First-principles data

Calculations on LaScAu2Ga2 (P-3m1) with DFT-r2SCAN yield a ħω_p (intraband, unscreened) of 3.76 eV, a smallest principal Drude plasma energy ħω_p of 3.18 eV, a lowest plasmon energy ħω_pl of 12.79 eV, a percentage of solar radiation absorbed by an opaque slab of 47 %, a daylight transmission at 10 nm thickness of 28 % and a width of the hyperbolic region of 0.00 eV. With DFT-r2SCAN, we obtain for Mg5Au3 (P63/mcm) a ħω_p (intraband, unscreened) of 5.39 eV, a smallest principal Drude plasma energy ħω_p of 5.02 eV, a lowest plasmon energy ħω_pl of 9.07 eV, a plasmonic FOM (−Re ε/Im ε) at 633 nm of 1.7, a percentage of solar radiation absorbed by an opaque slab of 18 % and a daylight transmission at 10 nm thickness of 27 %. Calculations on RuCoMgGe (F-43m, #216) with DFT-r2SCAN yield a ħω_p (intraband, unscreened) of 4.64 eV, a lowest plasmon energy ħω_pl of 19.68 eV, a plasmonic FOM (−Re ε/Im ε) at 633 nm of 0.16, a percentage of solar radiation absorbed by an opaque slab of 44 %, a daylight transmission at 10 nm thickness of 28 % and an average interband ε₂ between 800 and 2500 nm of 24. With DFT-r2SCAN, we obtain for ZnPdCoHf (F-43m, #216) a ħω_p (intraband, unscreened) of 3.93 eV, a lowest plasmon energy ħω_pl of 14.28 eV, a percentage of solar radiation absorbed by an opaque slab of 45 %, a daylight transmission at 10 nm thickness of 26 % and an average interband ε₂ between 800 and 2500 nm of 32. Calculations on Rh$_4$NiY$_2$B$_4$ (Fmmm, #69) with DFT-r2SCAN yield a ħω_p (intraband, unscreened) of 3.26 eV, a smallest principal Drude plasma energy ħω_p of 2.73 eV, a lowest plasmon energy ħω_pl of 13.76 eV, a plasmonic FOM (−Re ε/Im ε) at 633 nm of 0.01, a percentage of solar radiation absorbed by an opaque slab of 47 % and a daylight transmission at 10 nm thickness of 27 %. Calculations on AuPt$_2$Mg (P4/mmm, #123) with DFT-r2SCAN yield a ħω_p (intraband, unscreened) of 5.73 eV, a smallest principal Drude plasma energy ħω_p of 5.51 eV, a plasmonic FOM (−Re ε/Im ε) at 633 nm of 0.30, a percentage of solar radiation absorbed by an opaque slab of 35 %, a daylight transmission at 10 nm thickness of 23 % and a width of the hyperbolic region of 0.00 eV. Calculations on AgIrY$_2$ (P4/mmm, #123) with DFT-r2SCAN yield a ħω_p (intraband, unscreened) of 5.62 eV, a smallest principal Drude plasma energy ħω_p of 5.49 eV, a lowest plasmon energy ħω_pl of 11.87 eV, a plasmonic FOM (−Re ε/Im ε) at 633 nm of 0.37, a percentage of solar radiation absorbed by an opaque slab of 40 % and a daylight transmission at 10 nm thickness of 46 %. With DFT-r2SCAN, we obtain for Y5NbRu6 (Immm) a ħω_p (intraband, unscreened) of 5.40 eV, a smallest principal Drude plasma energy ħω_p of 5.14 eV, a lowest plasmon energy ħω_pl of 11.67 eV, a percentage of solar radiation absorbed by an opaque slab of 43 %, a daylight transmission at 10 nm thickness of 29 % and a width of the hyperbolic region of 0.00 eV. Calculations on lukkulaisvaaraite (Pd$_{14}$Ag$_2$Te$_9$) with DFT-r2SCAN yield a ħω_p (intraband, unscreened) of 2.32 eV, a smallest principal Drude plasma energy ħω_p of 1.95 eV, a plasmonic FOM (−Re ε/Im ε) at 633 nm of 0.43, a percentage of solar radiation absorbed by an opaque slab of 40 %, a daylight transmission at 10 nm thickness of 31 % and an average interband ε₂ between 800 and 2500 nm of 45. With DFT-r2SCAN, we obtain for Y2Ir4Ga3Ge (P-4m2) a ħω_p (intraband, unscreened) of 4.11 eV, a smallest principal Drude plasma energy ħω_p of 3.07 eV, a lowest plasmon energy ħω_pl of 15.31 eV, a plasmonic FOM (−Re ε/Im ε) at 633 nm of 0.06, a percentage of solar radiation absorbed by an opaque slab of 42 % and a daylight transmission at 10 nm thickness of 24 %. Calculations on Mo$_6$TaHf (Amm2, #38) with DFT-r2SCAN yield a ħω_p (intraband, unscreened) of 6.76 eV, a smallest principal Drude plasma energy ħω_p of 6.44 eV, a lowest plasmon energy ħω_pl of 11.06 eV, a plasmonic FOM (−Re ε/Im ε) at 633 nm of 0.09, a percentage of solar radiation absorbed by an opaque slab of 33 % and a daylight transmission at 10 nm thickness of 16 %. Calculations on TiZrCN (R3m, #160) with DFT-r2SCAN yield a ħω_p (intraband, unscreened) of 6.09 eV, a lowest plasmon energy ħω_pl of 15.28 eV, a percentage of solar radiation absorbed by an opaque slab of 47 %, a daylight transmission at 10 nm thickness of 60 %, a width of the hyperbolic region of 0.00 eV and an average interband ε₂ between 800 and 2500 nm of 5.2.